| crystal | system | theory | remark | Gibbs free energy increase at 25 °C between the two points that define the ωB97M-V barrier [kJ/mol] |
|---|---|---|---|---|
| Zn–O bond scission in Zn(OH)(H₂O)₂–OIn(OH)₂(H₂O) by the OH⁻ ion in water (cluster model of In-, Ga-, Zn- or Sn-based oxides like IGZO or ITO) | reactants plus 3 explicit H2O, etchant conc. 1 M, hydrolysis route | B3LYP-D4/C-PCM | this method missed its lab check; the metal has fewer neighbors than in many solids, so may react far more easily than its film; the metal may hold too few waters; ωB97M-V's barriers on metals are below measured ones; forms with a further bridge, which can be much lower, were left out | 47.1 |
| ethylenediamine-assisted hydrolysis of the Si–N bond in the silicon nitride cluster model SiF₃-NHSiH₃ in aqueous solution | associative attack at 1 molar etchant, with 3 more water molecules included explicitly | B3LYP-D4/C-PCM | this method missed its lab check; another path, with a much lower barrier, may be taken instead; ωB97M-V's Si-N barriers are far below those from measured etch rates | 48.5 |
| rupture of the silicon–oxygen bond of the low-k organosilicate model compound Si(CH₃)₃-OH by the combined action of HF and H₃O⁺ in an aqueous medium | reactants plus 3 explicit H2O, preformed etchant complex conc. 1 M, direct non-adduct route | B3LYP-D4/C-PCM | this method missed its lab check | 66.3 |
| HCl-induced Zr–O bond scission in Zr(OH)₃-OSi(OH)₃ (a cluster representing zirconium silicate) in water | route starting with metal binding of the new group, in 1 M pre-associated etchant with 3 extra explicit solvent waters | B3LYP-D4/C-PCM | this method missed its lab check; the vibrations don't confirm a saddle; the metal has fewer neighbors than in many solids, so may react far more easily than its film; the metal may hold too few waters; ωB97M-V's barriers on metals are below measured ones; forms with a further bridge, which can be much lower, were left out | 65.5 |
| Si–O bond-breaking reaction between HF and Si(OH)₂F-OH with participation of H₃O⁺ under aqueous conditions | extra explicit H2O: 3, etchant: 1 mol/L, preassociated, mechanism: associative | B3LYP-D4/C-PCM | this method missed its lab check | 46.4 |
| oxidative attack of HO₂⁻ on the Si–Si bond of the Si(SiH₃)₃–SiH₃ cluster model of Si in water | explicit solvation by 3 extra waters, 1 molar etchant, oxidation in more than one elementary step | B3LYP-D4/C-PCM | this method missed its lab check | 64.6 |
| neutral aqueous hydrolysis of In(OH)₂(H₂O)–OIn(OH)₂(H₂O) (a cluster mimicking In₂O₃) at the In–O bond | 3 extra explicit H2O, pure water, hydrolysis reaction | B3LYP-D4/C-PCM | this method missed its lab check; the metal has fewer neighbors than in many solids, so may react far more easily than its film; the metal may hold too few waters; ωB97M-V's barriers on metals are below measured ones; forms with a further bridge, which can be much lower, were left out | 35.6 |
| acid hydrolysis of the In–N bond in the InN cluster model InCl₂(H₂O)-NH₂ by aqueous H₃O⁺ | reactants plus 3 explicit H2O, etchant conc. 1 M, hydrolysis route | B3LYP-D4/C-PCM | this method missed its lab check; the metal has fewer neighbors than in many solids, so may react far more easily than its film; the metal may hold too few waters; ωB97M-V's barriers on metals are below measured ones | 63.5 |
| silicon nitride wet-etch step in which aqueous H₃O⁺ breaks the Si-N bond of the model cluster Si(NH₂)(OH)₂-NH₂ by acid hydrolysis | associative attack at 1 molar etchant, with 3 more water molecules included explicitly | B3LYP-D4/C-PCM | this method missed its lab check; ωB97M-V's Si-N barriers are far below those from measured etch rates | 20.8 |
| the aqueous cleavage of the In-O bond of In(OH)2(H2O)-OGa(OH)2(H2O) (a cluster model of an oxide of In, Ga, Zn or Sn, such as IGZO or ITO) by H3PO4 | 3 further explicit waters, etchant at 1 mol/L, a path on which the metal first binds the new group | B3LYP-D4/C-PCM | this method missed its lab check; the metal has fewer neighbors than in many solids, so may react far more easily than its film; the metal may hold too few waters; ωB97M-V's barriers on metals are below measured ones; forms with a further bridge, which can be much lower, were left out | 44.9 |
| the aqueous cleavage of the Si-H bond of SiH(SiH3)2-H (a cluster model of silicon) by OH⁻ | 3 further explicit waters, etchant at 1 mol/L, associative path | B3LYP-D4/C-PCM | this method missed its lab check | 90.2 |
| aqueous Si(NH₂)₃-NHBH₂ + H₃PO₄ reaction (Si–N cleavage, SiBN cluster model) | associative attack at 1 molar etchant, with 3 more water molecules included explicitly | B3LYP-D4/C-PCM | this method missed its lab check; probably overstates the barrier, as another protonated group would leave first; ωB97M-V's Si-N barriers are far below those from measured etch rates | 95.1 |
| Si-N bond-breaking reaction in wet etching of silicon nitride by aqueous H₃PO₄ plus H₃O⁺ (cluster model Si(NH₂)₃-N(SiH₃)₂) | extra explicit H2O: 3, etchant: 1 mol/L, preassociated, mechanism: associative | B3LYP-D4/C-PCM | this method missed its lab check; probably overstates the barrier, as another protonated group would leave first; ωB97M-V's Si-N barriers are far below those from measured etch rates | 48.9 |
| the aqueous cleavage of the Ge-Si bond of Ge(GeH3)(SiH3)(OH)-SiH3 (a cluster model of SiGe) by HF | 3 further explicit waters, etchant at 1 mol/L, direct path with no adduct | B3LYP-D4/C-PCM | this method missed its lab check; ωB97M-V's barriers for Ge and SiGe are far above those from measured etch rates | 160.0 |
| HF₂⁻ attack on cluster-modeled low-k organosilicate (Si(CH₃)₂(OH)-OSiH₃) in water with Si-O bond rupture | associative attack at 1 molar etchant, with 3 more water molecules included explicitly | B3LYP-D4/C-PCM | this method missed its lab check | 79.4 |
| Si–Si cleavage through H₃PO₄-assisted water attack on Si(OH)₃-SiH₃ (a molecular model of silicon) in aqueous solution | associative attack at 1 molar etchant, with 3 more water molecules included explicitly | B3LYP-D4/C-PCM | this method missed its lab check | 108.6 |
| the aqueous cleavage of the Si-B bond of SiH2(OH)-BH3⁻ (a cluster model of boron-doped silicon) by OH⁻ | 3 further explicit waters, etchant at 1 mol/L, direct path with no adduct | B3LYP-D4/C-PCM | this method missed its lab check; continuum solvation is poor at so high a charge | 145.8 |
| oxidation in water of the germanium–hydrogen bond of GeH(GeH₃)₂-H, a cluster representing germanium, by H₂O₂ | single-step oxidation in 1 M etchant, 6 extra water molecules treated explicitly | B3LYP-D4/C-PCM | this method missed its lab check; B3LYP-D4 and ωB97M-V disagree, so the saddle may be misplaced; ωB97M-V's barriers for Ge and SiGe are far above those from measured etch rates | 121.7 |
| aqueous cleavage of the Si-O bond of Si(OH)2-O in the ring Si(OH)2O(Si(OH)2O)3 (a cluster model of SiO2) by HF with H3O⁺ | extra explicit H2O: 3, etchant: 1 mol/L, preassociated, mechanism: associative | B3LYP-D4/C-PCM | this method missed its lab check | 41.5 |
| wet-chemical oxidation of the silicon–tin bond in SiF₃–SnH₃ (SiGeSn cluster model) by aqueous peracetic acid | explicit solvation by 3 extra waters, 1 molar etchant, oxidation in more than one elementary step | B3LYP-D4/C-PCM | this method missed its lab check | 24.0 |
| the aqueous oxidation of the Si-H bond of Si(SiH3)(OH)2-H (a cluster model of silicon) by H2O2 | 3 further explicit waters, etchant at 1 mol/L, multistep oxidation | B3LYP-D4/C-PCM | this method missed its lab check | 102.5 |
| Si–N bond cleavage in Si(NH₂)₃-NHCH₃ (a cluster model of SiCN) by HF₂⁻ in aqueous solution | associative attack at 1 molar etchant, with 3 more water molecules included explicitly | B3LYP-D4/C-PCM | this method missed its lab check; ωB97M-V's Si-N barriers are far below those from measured etch rates | 27.4 |
| the aqueous cleavage of the Mo-O bond of MoO2(OH)-OMoO2OH (a cluster model of MoO3) by OH⁻ | 3 further explicit waters, etchant at 1 mol/L, hydrolysis | B3LYP-D4/C-PCM | this method missed its lab check; the metal has fewer neighbors than in many solids, so may react far more easily than its film; the metal may hold too few waters; ωB97M-V's barriers on metals are below measured ones; forms with a further bridge, which can be much lower, were left out | 44.7 |
| Si–O bond cleavage in Si(OSiH₃)F₂-OSiH₃ (a cluster model of SiO₂) by OH⁻ in aqueous solution | associative attack at 1 molar etchant, with 3 more water molecules included explicitly | B3LYP-D4/C-PCM | this method missed its lab check | 58.9 |
| Si-H cleavage by H2O(l) in Si(SiH₃)₃-H (cluster model for Si) | associative route in pure H₂O, 3 explicit waters in addition to the reactants | B3LYP-D4/C-PCM | this method missed its lab check | 155.7 |
| aqueous oxidation of the Si-B bond of Si(OH)3-BH3⁻ (a cluster model of boron-doped silicon) by H2O2 | single-step oxidation in 1 M etchant, 3 extra water molecules treated explicitly | B3LYP-D4/C-PCM | this method missed its lab check; B3LYP-D4 and ωB97M-V disagree, so the saddle may be misplaced | 112.6 |
| aqueous oxidation of the Si-Si bond of Si(SiH3)(SnH3)(OH)-SiH3 (a cluster model of SiGeSn) by HO2⁻ | explicit solvation by 3 extra waters, 1 molar etchant, oxidation in more than one elementary step | B3LYP-D4/C-PCM | this method missed its lab check; a lower path may exist | 59.6 |
| the aqueous cleavage of the Sc-O bond of Sc(OH)F(H2O)-OSc(OH)2(H2O) (a cluster model of Sc2O3) by water | 3 further explicit waters, in pure water, hydrolysis | B3LYP-D4/C-PCM | this method missed its lab check; the metal has fewer neighbors than in many solids, so may react far more easily than its film; the metal may hold too few waters; ωB97M-V's barriers on metals are below measured ones; forms with a further bridge, which can be much lower, were left out | 39.9 |
| neutral Si–N hydrolysis of Si(NH₂)₃-NHSi(NH₂)₃ (Si3N4 cluster model) in water | associative route in pure H₂O, 3 explicit waters in addition to the reactants | B3LYP-D4/C-PCM | this method missed its lab check; ωB97M-V's Si-N barriers are far below those from measured etch rates | 69.1 |
| aqueous cleavage of the Si-O bond of SiF2-O in the ring SiF2O(SiH2O)2 (a cluster model of strained SiO2) by F⁻ | associative attack at 1 molar etchant, with 3 more water molecules included explicitly | B3LYP-D4/C-PCM | this method missed its lab check | 27.8 |
| Si-Si bond-breaking attack of OH⁻(aq) on the Si(OH)₃-SiH₃ cluster model of silicon | no further explicit waters, etchant at 1 mol/L, associative path | B3LYP-D4/C-PCM | this method missed its lab check; with so few waters the separated reactants lie too high, so the etchant seems too reactive | 64.4 |
| splitting of the BF₂-OSi(OH)₃ cluster (borosilicate glass model) at its B-O linkage by HF with H₃O⁺ participation in aqueous medium | extra explicit H2O: 3, etchant: 1 mol/L, preassociated, mechanism: associative | B3LYP-D4/C-PCM | this method missed its lab check; rough, as its top isn't a saddle | 76.9 |